Formula	Space group	System	Theory	Remark	True stress averaged over the two in-plane directions at ε_biax = 10.5% [GPa]	True stress averaged over the two in-plane directions at ε_biax = 11% [GPa]	True stress averaged over the two in-plane directions at ε_biax = 11.5% [GPa]	True stress averaged over the two in-plane directions at ε_biax = 12% [GPa]	True stress averaged over the two in-plane directions at ε_biax = 12.2% [GPa]	True stress averaged over the two in-plane directions at ε_biax = 12.5% [GPa]
lithium tantalum oxide LiTaO3	R3c, #161	LiNbO3 prototype, isotropic in-plane tensile strain in (0001), out-of-plane dimension relaxed	r²SCAN	the structure may change to another form before the highest stress; past the first instability in r2SCAN	13.1	13.0	13.0	13.2	13.8	14.4